Simulation summary

Task: estimate the DD-PBE0 on HSE06 geometries result for a Sc–F defect pair (ScHf–FO) in HfO2 (Pca21) (charge -1, spin 1/2, on the O site with 3 Hf at a mean 2.10 Å, about C1 symmetry, nucleus: O with 4 Hf at 2.11 to 2.25 Å, 2.25 Å from the atom with the most spin) (remark: this charge is never the stable one; the electron may be partly the host's own).
Answer: isotropic ¹⁷O hyperfine coupling a -14.0 MHz, axial ¹⁷O hyperfine coupling b (A∥ = a + 2b) -6.84 MHz, quadrupole coupling eQVzz/h of ¹⁷O 1.12 MHz and net spin on the atom (in its Voronoi cell) 0.092 electrons

Q: What does PBEsol on rescaled r2SCAN geometries give for a neutral Si vacancy in Ti3SiC2 (P63/mmc) (removed Si referred to the pure element) (remark: not checked against measurements)?
A: The defect formation energy is 2.43 eV.

Task: estimate the LAK on r2SCAN geometries result for a Zn atom (bonded to 4 O; to 5 O without the defect; 2.67 Å from the defect) at interstitial H (charge -1; as a hydroxyl; nearest metals Zn at 2.5 Å, Zn at 2.7 Å, Zn at 2.8 Å, Zn at 2.8 Å and Ga at 3.0 Å) in amorphous In-Ga-Zn oxide (In:Ga:Zn = 1:1:4) (remark: such values missed their lab check; a learned potential made the glass; metals trap two of the electrons, and in HSE06 such forms are almost never as stable as charge +1).
Answer: quadrupole coupling C_Q of ⁶⁷Zn -26.4 MHz

Q: What does r2SCAN give for a free-standing 1.68 nm thick (100) film of PtSi (Pnma) (24 atomic layers thick, Si surface and Pt subsurface layers on each side, 0.96 Å apart before relaxation)?
A: The density of states at the Fermi level is 0.238 states/(eV atom).

Q: What does r2SCAN with HSE06 band edges give for Fe in an interstitial position (Fe_{i}) in tetragonal O2Zr (at the chemical-potential limit giving the lowest formation energy, Δμ(Fe) = 0 eV (elemental reference)) (remark: a lower state may be missing; not checked against measurements)?
A: The formation energy with Fermi level at valence band top (charge -1) is 9.55 eV and the formation energy with Fermi level at valence band top (charge -2) is 14.96 eV.

Q: What does RPBE on r2SCAN geometries give for dissolved Mo in NV2 (P-31m) (rich limits from the elemental reference phases or the onset of spontaneous vacancy formation, neglecting secondary compound phases) (remark: the same calculation in r2SCAN missed its lab check; this route is in doubt)?
A: The equilibrium activation energy of diffusion by V vacancies, from its most stable site (V-rich) is 4.84 eV and the equilibrium activation energy of diffusion by V vacancies, from its most stable site (N-rich) is 3.57 eV.

Task: estimate the r2SCAN result for a Si dangling bond (backed by two Si and one O) with added F near the interface of Al-doped HfO2/SiO2 on Si(001) (0.5 Å inside the Si from interface 4, where its bottom (001) surface meets SiO2) (remark: one site in one model; the site was built around H, so may be tight; a lower structure may be missing; not checked against measurements).
Answer: binding energy (positive if bound) relative to interstitial F 6.6 Å into the Si (Fermi level at the VBM of Si) 3.19 eV, binding energy (positive if bound) relative to interstitial F 6.6 Å into the Si (Fermi level at mid-gap of Si) 3.57 eV and binding energy (positive if bound) relative to interstitial F 6.6 Å into the Si (Fermi level at the CBM of Si) 3.62 eV

Task: estimate the r2SCAN on HSE06 geometries result for a Se–As defect pair (SeSi–AsSi) in diamond cubic Si (Fd-3m) (charge 0, spin 1/2, about C3v symmetry, nucleus: As with 3 Si at 2.38 Å, part of the defect, 4.05 Å from the atom with the most spin) (remark: probably depends on the cell's size; rough, as it's sensitive to the k-mesh; the isotropic part lacks core polarization; in a test radical the isotropic part was over 25% off the all-electron value).
Answer: isotropic ⁷⁵As hyperfine coupling a 69.7 MHz and axial ⁷⁵As hyperfine coupling b (A∥ = a + 2b) 0.78 MHz

Q: What does HSE06 give for interstitial-type Ga defect near the boundary of non-crystalline Al2O3 on non-crystalline InGa3Zn2O8 (6.8 Å into the amorphous InGa3Zn2O8 from interface 1, bonded to 4 O at charge +3, bonded to 1 In + 3 O at charge +1) (remark: one site in one model)?
A: The net spin moment (charge state +1) is 0.00 μB, the length of the Ga atom's shortest bond, to O (charge state +1) is 1.867 Å and the intrinsic atomic orbital (IAO) charge of the Ga atom (charge state +1) is 0.67 e.

Q: What does r2SCAN+rVV10//rev-vdW-DF2 give for metal–ligand bond scission on Ir(100) (Ir(cyclo[C(CH2)CHCHCHCH])(cod)* → Ir(cod)* + cyclo[C(CH2)CHCHCHCH]*) (cod: 1,5-cyclooctadiene) (remark: this method puts whole depositions too far uphill; an adsorbate's ring lies on the surface, and has nearly left its metal)?
A: The reaction energy (each species adsorbed separately) is -0.92 eV.

Q: What does PBE0-D3(BJ)//ωB97X-D3(BJ) give for the reactant complex of the gas-phase protolysis MgCp2 + CH3OH → Mg(CH3O)Cp + CpH (calculated as a singlet) (remark: not checked against measurements)?
A: The enthalpy at 298 K relative to the separated reactants is -39.4 kJ/mol.

Task: estimate the RPBE result for Co substituting for W at the (211) twin boundary in C11b WSi2 (one solute atom per 0.85 nm²) (remark: not checked against measurements).
Answer: segregation energy from a substitutional site in bulk WSi2 (negative if bound) (most stable site) -0.85 eV

Task: estimate the G0W0@ωB97X-D3(BJ)//ωB97X-D3(BJ) result for gaseous PtCl(CO)2 (name: dicarbonylchloroplatinum) (remark: not checked against measurements).
Answer: binding energy of occupied level 7 (counted from the highest, with levels of like energy grouped) 11.2 eV, binding energy of occupied level 8 (counted from the highest, with levels of like energy grouped) 11.6 eV, binding energy of occupied level 9 (counted from the highest, with levels of like energy grouped) 11.6 eV, binding energy of occupied level 10 (counted from the highest, with levels of like energy grouped) 12.1 eV, binding energy of occupied level 11 (counted from the highest, with levels of like energy grouped) 12.2 eV and binding energy of occupied level 12 (counted from the highest, with levels of like energy grouped) 13.2 eV

Q: What does rev-vdW-DF2//r2SCAN+rVV10 give for a neutral In atom on Si's site in H-terminated Si(001)-(2×1) (2.36 nm² surface cell) (remark: r2SCAN+rVV10 missed its lab check)?
A: The segregation energy from the ninth atomic layer to the top atomic layer (negative if favourable) is -0.35 eV, the segregation energy from the ninth atomic layer to the second atomic layer (negative if favourable) is -0.22 eV, the segregation energy from the ninth atomic layer to the third atomic layer (between the dimer rows) (negative if favourable) is -0.39 eV, the segregation energy from the ninth atomic layer to the third atomic layer (under a dimer row) (negative if favourable) is 0.15 eV, the segregation energy from the ninth atomic layer to the fourth atomic layer (between the dimer rows) (negative if favourable) is -0.24 eV and the segregation energy from the ninth atomic layer to the fourth atomic layer (under a dimer row) (negative if favourable) is 0.23 eV.

Task: estimate the r2SCAN+rVV10 result for a free-standing (-111) film of 6 cation layers cut from monoclinic (P21/c) ZrO2 (with 2 H2O taken up on each face, doped with 1 Ti for Zr per 44 Å² cell, dopants in the middle layers) (remark: not checked against measurements).
Answer: solution energy (taking up rutile TiO2 and giving off monoclinic ZrO2) 0.391 eV per Ti

Q: What does r2SCAN give for Au migration by the interstitial mechanism in Ta2C (P-3m1)?
A: The Bader charge of Au (at the transition state) is -1.72 e, the magnetic moment of Au (at the transition state) is 0 μB, the relaxation volume (at the transition state) is 26.1 Å³ and the shortest Au-Ta distance (at the transition state) is 2.39 Å.